Computed values

With r²SCAN, we obtain for NbMoAs₂ (Imm2) (1/1 superlattice) a Debye temperature from elastic constants of 456.1 K.
Calculations on Ni₂Pd₃Au (Cmmm) with PET-OMat-S (machine-learned potential) yield a Debye temperature from elastic constants of 278.8 K.
Calculations on ordered Al₀.₅Ga₀.₅N (P3m1) (1/1 superlattice) with HSE yield a Debye temperature from elastic constants of 753.7 K.
Calculations on CsKRbAu3As2 (R3m) (1 + 1 superlattice) with PET-OMAD-S+D3(BJ) (machine-learned potential) yield a Debye temperature from elastic constants of 143.2 K.
Calculations on ordered AgAl₀.₅Ga₀.₅O₂ (P3̄m1) (1/1 superlattice) with MACE-MPA-0 (machine-learned potential) yield a Debye temperature from elastic constants of 448.3 K.
Calculations on Ir₂GaGe (Pmc2₁) (1/1 superlattice) with PET-OMat-S (machine-learned potential) yield a Debye temperature from elastic constants of 284.2 K.
Calculations on Mg₂TiGeO₆ (C2/m) (1/1 superlattice) with SevenNet-0 (machine-learned potential) yield a Debye temperature from elastic constants of 538.3 K.
With SevenNet-l3i5 (machine-learned potential), we obtain for CaAuZn (Pnma) a Debye temperature from elastic constants of 158.3 K.
With r²SCAN, we obtain for RhPtAg (P2/m) (1/1 superlattice) a Debye temperature from elastic constants of 295.2 K.
Calculations on BaLiCuO₂ (Imma) (1/1 superlattice) with MACE-MPA-0 (machine-learned potential) yield a Debye temperature from elastic constants of 277.4 K.
With GGA-PBEsol, we obtain for TaSbRh₆ (P4/mmm) (1/1 superlattice) a Debye temperature from elastic constants of 434.7 K.
With MACE-MPA-0 (machine-learned potential), we obtain for BaCaAg (Cmcm) a Debye temperature from elastic constants of 151.8 K.